When a monoclinic CdAl2SnSb4(010) slab [Cm, monoclinic] (d_slab = 4.5 Å) is calculated with PBEsol, the calculated smallest valence-to-conduction band gap at the same k-point is 1.170 eV.
When monoclinic NaLiGe2Si2N6 [Cm, monoclinic] is calculated with PET-OMAD-S (machine-learned potential), the ΔHf is -0.78 eV per atom.
We ran HSE06@PBE on the (10-10) surface of Ga3Al3As2PSb3 [P31m] (6.3 Å film) and found that its EA is 4.42 eV.
When a hexagonal SiC(11-20) slab [P63/mmc, hexagonal] (d_slab = 8.6 Å) is calculated with PBEsol, the average distance from each atom to its closest neighbor is 1.924 Å, the z_max − z_min of the slab's atomic positions is 7.119 Å and the min. internuclear distance is 1.862 Å.
When a rocksalt MgO(110) slab (d_slab = 12.0 Å) is calculated with MS2, the E_vac − E_VBM is 4.76 eV. In the lab, MgO (Fm-3m) shows an ionisation energy of 9.1 eV (UPS).
When cubic Be2Cu [Fd-3m, cubic] is calculated with LDA, the average DOS within approximately ±0.4 eV of the Fermi level is 0.186 states/eV per atom.
When rhombohedral SiGe7 [R3, rhombohedral] is calculated with GFN1-xTB (tight binding), the volume is 22.1 Å³/atom.
We ran non-SCC DFTB (tight binding) on a (0001) slab of quartz (SiO2) [P3121, trigonal] (d_slab = 5.5 Å) and found that its surface formation energy is 1.60 J/m^2. Experiment gives SiO2 (quartz, P3121) a mean surface energy of 0.78 J/m² (powder).
When Va_Co⁰ in trigonal CoCuSn2 [P-3m1, trigonal] (supercell size: 36 atoms, reference: pure elements) is calculated with PET-OMat-S (machine-learned potential), the defect formation enthalpy ΔHf is 0.31 eV.
When orthorhombic Si3C [Pmn21, orthorhombic] is calculated with PBEsol, the lattice parameter along the a axis is 3.362 Å, the lattice parameter b is 5.768 Å and the cell length c is 6.040 Å.
We ran PBEsol on a two-dimensional (2D) nanosheet of BiSb3S2Te4 and found that its electron effective mass is 0.09 m_0.
When a two-dimensional (2D) nanosheet of monoclinic BiSb3Se2Te4 [Cm, monoclinic] (1 layer thick) is calculated with HSE06, the calculated band-gap energy is 1.07 eV.
We ran PBE on Mo_i⁰ in trigonal KAlMo2O8 [P-3m1, trigonal] (simulation box of 36 atoms) and found that its total spin moment per cell is 2 Bohr magnetons.
When a two-dimensional (2D) nanosheet of MgCl2 is calculated with LDA, the E_vac − E_VBM is 7.61 eV.
When a two-dimensional (2D) nanosheet of tetragonal SnGeS4 [I41/a, tetragonal] (1 layer thick) is calculated with r²SCAN+D3(BJ), the EA is 4.33 eV.
We ran PET-OMat-S (machine-learned potential) on rhombohedral MnNiTe2 [R-3m, rhombohedral] and found that its arithmetic mean of the Voigt and Reuss shear moduli is 27.02 GPa, its Hill Young's modulus EH is 69.56 GPa, its elastic tensor component C11 is 92.39 GPa, its elastic tensor component C12 is 29.42 GPa, its elastic tensor component C13 is 44.09 GPa and its elastic tensor component C33 is 70.53 GPa.
When B substituting for Zn in CdZnTe2 [P3m1] (under +1.5% of biaxial strain in the (0001) plane, 1 in 9) is calculated with PBEsol (remark: doubtful), the substitution energy E_sub is 3.43 eV.
When a neutral H interstitial in diamond cubic Si [Fd-3m] (32-atom cell, from the pure elements) is calculated with PBE, the defect formation enthalpy ΔHf is 1.52 eV.
When Ce_In (site 2 of 2) in bixbyite In2O3 (1 out of 16) is calculated with PBEsol, the substitution energy E_sub is -3.94 eV.
We ran LDA on C_N (site 1 of 2) in beta-Sn3N4 [P63/m, hexagonal] (with 12.5% carbon) (remark: doubtful) and found that its total spin moment per cell is 0.140 Bohr magnetons and its largest on-site spin moment is 0.123 Bohr magnetons.
We ran PBE+D3(BJ) on a two-dimensional (2D) nanosheet of 2H-VS2 [P63/mmc, hexagonal] (layer count 4) and found that its work function is 5.98 eV.
When C_i⁰ in η-Hf3N2 (supercell size: 35 atoms, chemical potential limit: N-rich) is calculated with SevenNet-0 (machine-learned potential), the defect formation enthalpy ΔHf is -1.71 eV.
When orthorhombic SnGeSi2O8 [Immm, orthorhombic] is calculated with MACE-MPA-0 (machine-learned potential), the bulk modulus B0 is 233 GPa.
We ran PBE on a monoclinic Sc4AlN5(100) slab [C2/m, monoclinic] (d_slab = 4.5 Å) and found that its surface formation energy is 3.35 J/m^2.